Simulation summary

Formula	Case	Method	Remark	Calculated centroid of the majority-spin Ti d-derived in-gap level, measured from the valence band maximum [eV]	Calculated onset of the majority-spin Ti d-derived gap states above the VBM [eV]	Calculated top of the majority-spin Ti d level in the gap above the valence band edge [eV]	Filling of the majority-spin titanium d level in the gap [%]	Percentage of the majority-spin Ti d level in the gap residing on Ti [%]
α-Ga2O3 (R-3c) with Ti on 1.56% of the Ga sites (6.5×10²⁰ cm⁻³)	periodic array of neutral dopants, at the undoped r2SCAN lattice, site symmetry 1, no spin-orbit coupling	TASK on r2SCAN geometries	not checked against measurements; another form is close in energy, and other methods may prefer it	4.21	4.21	4.21	100	88